NiO3Sc (Pnma, orthorhombic) by r²SCAN => net magnetic moment μ 0.20 μB per atom
Co8GaNb2Ni (P3m1, trigonal) by r²SCAN => net magnetic moment μ 0.94 μB per atom
VCo4Ga3 (Cmcm), at 10 GPa by optPBE-vdW => net magnetic moment μ 0.25 μB per atom
Cu3Ni5 (Cmmm, orthorhombic) by WC => net magnetic moment μ 0.23 μB per atom
Ag3Co2Cu3 (Amm2, orthorhombic), sheared by +3% between the [010] and [001] axes by HSE06 => net magnetic moment μ 0.53 μB per atom
Co3Pu4Y (I4/mcm, tetragonal) by PBEsol+SOC => net magnetic moment μ 2.20 μB per atom
Pt3Ir2Co5 (P3m1) by optB88-vdW => net magnetic moment μ 0.92 μB per atom
CuZnS2O8 (C2/m), +1.5% biaxial strain in the (001) plane by r²SCAN => net magnetic moment μ 0.08 μB per atom
MnB2GeO6 (R-3), spins alternating (10-10) planes by r²SCAN => net magnetic moment μ 0.00 μB per atom
AgGdMg2 (I4/mmm, tetragonal) by PBEsol+SOC => net magnetic moment μ 0.00 μB per atom
CrPt (Pmma), -3% biaxial strain in the (001) plane by r²SCAN => net magnetic moment μ 0.00 μB per atom
FeIn3Zr2 (P63/mmc, hexagonal) by LDA (remark: not the ground state) => net magnetic moment μ 0.36 μB per atom
O3PbRu (Pnma, orthorhombic), pressurized to 6 GPa by PBEsol (remark: doubtful: the cells may differ in a second way, such as a distortion that only some of them made, so their differences needn't come from the stated change) => net magnetic moment μ 0.11 μB per atom
C10H24Cu2N4O8 (P-1), at 1 GPa by r²SCAN+D3(BJ) (remark: not the ground state) => net magnetic moment μ 0.04 μB per atom
GdNiO2 (R-3m, rhombohedral) by PBEsol+SOC => net magnetic moment μ 1.49 μB per atom
Co2Ag3Ir3 (Amm2), on the lattice of Co2Ag3Cu3 by HSE03 => net magnetic moment μ 0.88 μB per atom
Ru3CoCu6Al2 (Cm), +3% uniaxial strain along [010] by r²SCAN => net magnetic moment μ 0.23 μB per atom
Co2HfNiO6 (R3, rhombohedral) by AM05 => net magnetic moment μ 0.20 μB per atom
L21 Co2FeGa, pressurized to 6 GPa by BLYP => net magnetic moment μ 1.25 μB per atom; vs experiment: Co2FeGa (Fm-3m) at ambient pressure: saturation moment per atom = 1.3 μB (low temperature compared to Tc, SQUID magnetometry)
Co4Fe4MnNi (P4mm, tetragonal), -1.5% [110] uniaxial strain by r²SCAN => net magnetic moment μ 2.10 μB per atom
BaAl2Mn2O8 (P-3) by PBEsol+U => net magnetic moment μ 0.46 μB per atom
FeO3Pt (R-3, rhombohedral) by r²SCAN (remark: not the ground state) => net magnetic moment μ 0.00 μB per atom
Gd2NiZn3 (Pmm2, orthorhombic) by optB86b-vdW+U+SOC => net magnetic moment μ 2.47 μB per atom
Co3Cr2 (I4/mmm, tetragonal), pressurized to 20 GPa by MS-PBEl (remark: doubtful) => net magnetic moment μ 0.36 μB per atom
AsGdHgO (P4/nmm, tetragonal) by LDA => net magnetic moment μ 1.75 μB per atom
Co5Ti3 (P4/mmm, tetragonal) by LDA => net magnetic moment μ 0.55 μB per atom
GeIr2Ru (Fm-3m, cubic) by PBEsol => net magnetic moment μ 0.38 μB per atom
Fe3Ru4Si (I4/mmm) by PBEsol => net magnetic moment μ 0.00 μB per atom
L12 Fe3Ga (Pm-3m, cubic), 120° spin structure by r²SCAN => net magnetic moment μ 0.00 μB per atom
RuAlO3 (R-3) by HSE06 => net magnetic moment μ 0.20 μB per atom
C2PtTb (Amm2, orthorhombic), +1% [100] uniaxial strain by HSE12s => net magnetic moment μ 1.54 μB per atom
FeSn3Sr (I4mm, tetragonal) by r²SCAN => net magnetic moment μ 0.37 μB per atom